Computed values

Formula  Symmetry  Case  Functional  Remark  Result
Al2 Ge1 Ni9  P-3m1  -  DFT (PBEsol)  doubtful  density of states within about 0.4 eV of the Fermi energy 0.795 states/eV per atom; spin polarisation in the vicinity of the Fermi level -20.43 %
Al1 Ga5 N4 P2  P3m1  -1.5% biaxial strain in the (0001) plane  PBE+D4  -  density of states within about 0.4 eV of the Fermi energy 0.076 states/eV per atom